First-principles data

C19H13BF2N2O2 (Cc)
functional: r2SCAN+rVV10
effective mass of electrons at an angle of 8° to the normal of the (100) plane: 2.6 m0
electron effective mass along b: 5.8 m0
electron effective mass along a direction 8° from [001]: 21 m0

YCaSb (I4/mmm, tetragonal)
functional: r2SCAN+rVV10
Y-projected spin moment magnitude from a calculation with spin-orbit coupling: 0.16 μ_B
net μ_spin (SOC): 0.54 μB per formula unit

AgNi2Te3 (P-3m1)
functional: DFT-r2SCAN
R(450 nm): 52 %
R(550 nm): 57 %
R(633 nm): 58 %
R(650 nm): 59 %

GaCuPd4 (Cmmm, orthorhombic)
functional: DFT-r2SCAN
ρλ product along the least favorable axis: 15.1 ×10⁻¹⁶ Ω m²

LaCuAl4Ge2 (R-3m)
functional: DFT-r2SCAN
ρλ product along the least favorable axis: 78.8 ×10⁻¹⁶ Ω m²

Fe4TaB2 (Cmmm, orthorhombic)
functional: DFT-r2SCAN
volume per atom: 10.5 Å^3/atom

PbKCsO3 (Cmcm, orthorhombic)
functional: r2SCAN shifted to the HSE06 gap
computed absorption edge offset above Eg: 0.20 eV
absorption threshold for vertical transitions at α = 10 μm⁻¹: 3.41 eV
coefficient of direct absorption for 589 nm light: 0.00 per μm
ideal solar cell efficiency for a 0.5 μm thick absorber with direct absorption only: 5.8 %

IrNi5Ti6 (C2/m, monoclinic)
functional: DFT-r2SCAN
density of states at the Fermi energy including spin-orbit interaction: 0.67 per eV per atom
cohesive energy per atom with spin-orbit coupling (SOC): 5.23 eV atom⁻¹

PuScPbO6 (P-31c, trigonal)
functional: r2SCAN shifted to the HSE06 gap
n∞: 2.37
high-frequency dielectric constant: 5.61
index of refraction n for 589 nm light: 2.63
long-wavelength birefringence: 0.108
Δn(589 nm): 0.026
absorption threshold for vertical transitions at α = 1 μm⁻¹: 2.39 eV

PuCaNa2O4 (P2/m, monoclinic)
functional: r2SCAN+U
energy above the hull (EAH): 4 meV/atom
ρ_calc: 5.83 g/cm^3

IrNiSi2 (Pmc21, orthorhombic)
functional: DFT-r2SCAN
imaginary part of the interband dielectric function at 0.5 eV: 22
imaginary part of the interband dielectric function at 0.75 eV: 7.7
imaginary part of the interband dielectric function at 1 eV: 12
imaginary part of the interband dielectric function at 1.25 eV: 15
imaginary part of the interband dielectric function at 1.5 eV: 17
imaginary part of the interband dielectric function at 2 eV: 18

CaPt (P63/mmc)
functional: DFT-r2SCAN
imaginary part of the interband dielectric function at 3 eV: 8.8
imaginary part of the interband dielectric function at 5 eV: 8.5

Ba2Au6ZnSi (Fm-3m)
functional: DFT-r2SCAN
density of states at the Fermi energy including spin-orbit interaction: 0.25 per eV per atom

NaCd2PuO6 (R3)
functional: r2SCAN+U
net magnetic moment μ: 0.10 μB/atom

Al8GaRh2 (C2/m, monoclinic)
functional: DFT-r2SCAN
density of electronic states at εF: 0.24 per eV per atom

Au2NaF7 (C2/c, monoclinic)
functional: DFT-r2SCAN
Na-site Vzz: -0.37 ×10²¹ V/m²
EFG asymmetry (Na): 0.98
size of the Na NMR quadrupolar coupling CQ: 0.922 MHz
highest Na NQR frequency: 0.530 MHz